DFT results

Within DFT-r2SCAN, a thin (11-20)-oriented layer of RhCo3Pt (~8 Å thick, outermost Rh replaced by Ni) is found to have a work function Φ of 4.66 eV.

Within r2SCAN+SOC, the (110) surface of ZrPtIn in F-43m (6.7 Å film) is found to have a work function Φ of 3.93 eV.

Within WC, a neutral tellurium vacancy in a sheet of NbMo2Se4Te2 (supercell of 27 atoms) (remark: doubtful) is found to have a work function Φ of 5.24 eV.

Within DFT-r2SCAN, the (101) surface of Sr6Sb3O2 in I4/mmm (film thickness 14.6 Å) is found to have a work function Φ of 3.09 eV.

Within DFT-PBEsol, the (110) surface of BSi2P in I-42d (film thickness 8.8 Å) is found to have a work function Φ of 4.76 eV.

Within BEEF-vdW, the (111) surface of K2VBr6 in Fm-3m (film thickness 11.7 Å) is found to have a work function Φ of 5.85 eV.

Within DFT-HSE06, the (100) surface of CaRhBi2 in P4/nmm (6.8 Å film) is found to have a work function Φ of 3.70 eV.

The (10-10) surface of FePt5 in P-62m (film thickness 8.2 Å) was studied in HSE03, where its work function Φ equals 5.11 eV.

A (11-20) film of SrAu2Ga2Sn (about 9 Å thick, with Ag for the outermost Au) was studied in DFT-PBEsol, where its work function Φ equals 3.81 eV.

The (11-20) surface of LaRhGa in P63/mmc (6.5 Å film) was studied in SOGGA (remark: doubtful: the cell's symmetry or starting geometry may have kept it from a lower structure), where its work function Φ equals 3.42 eV.

Within HISS, the (100) surface of V3Ga2 in P4/mbm (13.0 Å film) is found to have a work function Φ of 4.37 eV.

Within r2SCAN+rVV10, the (100) surface of Sc3Pd2 in P4/mbm (film thickness 10.9 Å) is found to have a work function Φ of 3.73 eV.

Within DFT-r2SCAN, a thin (11-20)-oriented layer of Ta2Nb2C3 (ca. 8 Å thick, in the ordered crystal's own setting) is found to have a work function Φ of 3.72 eV.

Within DFT-PBEsol, the (11-20) surface of LaZnSi in P-6m2 (10.4 Å film) is found to have a work function Φ of 3.56 eV.

Within DFT-HSE06, the (10-10) surface of YPtSn in P-62m (19.3 Å film) is found to have a work function Φ of 3.24 eV.

A (11-20) film of PdAgSn2 (about 10 Å thick) was studied in DFT-PBEsol, where its work function Φ equals 4.51 eV.